At the dielectric-dependent range-separated hybrid r2SCAN level, C_BV_N centre in freestanding single-layer hexagonal BN (remark: an unsure charge correction; such values missed their lab check) shows an ε(−2/−1) − Ev of 7.49 eV and a vacuum-referenced (-1/-2) charge transition level of -0.35 eV.
At the r2SCAN + transition-state theory with r2SCAN vibrations level, the Cu adatom on Al-terminated θ-CuAl2(110) (surface atoms displaced to the lowest-energy structure found in the as-cut cell) (remark: this method missed its lab check on pure metals' adatoms) shows a log10 D of the defect itself, not weighted by its concentration, in cm²/s at 300 °C across [11̄1] of -8.6, a log10 surface mass diffusivity δD [cm³/s], stoichiometric crystal, across [11̄1], 100 °C of -27.1, a log10 surface mass diffusivity δD [cm³/s], stoichiometric crystal, across [11̄1], 300 °C of -21.3 and a log10 surface mass diffusivity δD [cm³/s], stoichiometric crystal, across [11̄1], 400 °C of -19.7.